First-principles data

| Compound | Case | Functional | Remark | r_min(P–Si) measured from the solute [Å] | r_min(P–Ti) measured from the solute [Å] | Bader partial charge of the P impurity atom [e] | Hirshfeld magnetic moment of the phosphorus solute [Bohr magnetons] | Voronoi volume VV of solute P [Å3] |
|---|---|---|---|---|---|---|---|---|
| P substituting for Si at the coincidence interface of C54 TiSi2(001) with Si-terminated 3C-SiC(111) | most stable site, one solute atom per 0.59 nm², matched at 3:7 surface cells, rotated by 10.7°, SiC strained by 1.6% and 1%, with a the shortest axis and c the longest | r2SCAN | an idealized interface, with no sites tried inside the SiC | 2.29 | 2.51 | -1.52 | 0.00 | 15.0 |